Calculated properties

With LDA, we obtain for the lead zirconium titanium oxide Pb3ZrTi2O9 [#123] an electron effective mass of 0.69 electron masses.
Calculations on ordered Zr0.25Ti0.75O2 [#10] (-1.5% biaxial strain in the (100) plane) with PBEsol (remark: doubtful) yield an electron effective mass of 0.90 electron masses.
With LDA, we obtain for the cadmium manganese telluride CdMnTe2 [#8] (+1.5% biaxial strain in the (001) plane) an electron effective mass of 1.13 electron masses.
With LDA, we obtain for the yttrium gallium nitride YGaN2 [#156] an electron effective mass of 0.15 electron masses.
Calculations on ordered Sc0.5In0.5N [#166] (+4.5% uniaxial strain along [1-100]) with revPBE yield an electron effective mass of 0.21 electron masses.
Calculations on BeSc2P2S [P-6m2] with r2SCAN yield an electron effective mass of 0.64 electron masses.
Calculations on Na3SbO4 [#218] (+2% biaxial strain in the (111) plane, other dimensions held) with PW91 yield an electron effective mass of 0.44 electron masses.
With r2SCAN+D3(BJ), we obtain for ZnSiCl6 [R-3] an electron effective mass of 0.56 electron masses.
Calculations on the strontium calcium titanium oxide SrCaTi2O6 [#99] with r2SCAN yield an electron effective mass of 0.61 electron masses.
With rev-vdW-DF2, we obtain for Pb2InPO6 [#25] an electron effective mass of 0.31 electron masses.
With r2SCAN, we obtain for the niobium vanadium molybdenum oxide NbVMoO8 [#8] (+2% uniaxial strain along [001]) (remark: doubtful) an electron effective mass of 1.30 electron masses.
With GFN1-xTB (tight binding), we obtain for a sheet of WMoS2Se2 an electron effective mass of 0.53 electron masses.
With PBE, we obtain for GaAl2AsSb2 [#6] (+2.25% shear strain between [010] and [100]) an electron effective mass of 0.05 electron masses.
With r2SCAN, we obtain for the aluminum nitride AlN an electron effective mass of 0.30 electron masses.
Calculations on the Ru-Ga compound RuGa3 [#136] with r2SCAN yield an electron effective mass of 0.65 electron masses.
With PBE+D3(BJ), we obtain for CsPbClBr2 [P4/mmm] (-4.5% uniaxial strain along [100]) an electron effective mass of 0.20 electron masses.
Calculations on ordered Ti0.5Zr0.5S2 [#156] (-1.5% uniaxial strain along [11-20]) with WC (remark: doubtful: the gap is so narrow that the bands may be inverted) yield an electron effective mass of 0.90 electron masses.
With MS2, we obtain for H12CuSnN2O6 [#2] (-3% biaxial strain in the (100) plane) an electron effective mass of 3.52 electron masses.
Calculations on MnSbS3 [#12] with rev-vdW-DF2 (remark: doubtful) yield an electron effective mass of 0.70 electron masses.
Calculations on the tin tungsten oxide Sn2WO5 [#12] with PBEsol yield an electron effective mass of 0.82 electron masses.
With PBE, we obtain for the indium gallium aluminum nitride In2GaAl3N6 [#8] an electron effective mass of 0.18 electron masses.
Calculations on ZnCdS2O8 [#38] with PBEsol+D3(BJ) yield an electron effective mass of 0.41 electron masses.
With AM05, we obtain for the gallium scandium oxide GaScO3 [#161] an electron effective mass of 0.48 electron masses.
Calculations on the sodium titanium tungsten oxide Na2TiWO6 [#146] with LDA+U yield an electron effective mass of 0.89 electron masses.
Calculations on the potassium scandium tin oxide KScSn2O6 [#38] (at 10 GPa) with PBE yield an electron effective mass of 0.25 electron masses.
With LDA, we obtain for Ga2B2N3As [#25] an electron effective mass of 0.51 electron masses.
With PBEsol, we obtain for Sc2BAl3N6 [#8] an electron effective mass of 1.78 electron masses.
With RPBE, we obtain for CdBeSSe [P3m1] an electron effective mass of 0.16 electron masses.
Calculations on ordered Sc0.5Ga0.5N [#156] (+5.4% shear strain between [11-20] and [0001]) with LDA yield an electron effective mass of 0.27 electron masses.
Calculations on ZrPbGeSiO8 [#3] with mBJ yield an electron effective mass of 0.49 electron masses.
With PBEsol, we obtain for Mg5SSe2Te2 [#44] an electron effective mass of 0.21 electron masses.
Calculations on Hg2WO4 [C2/c] with r2SCAN+rVV10 yield an electron effective mass of 0.56 electron masses.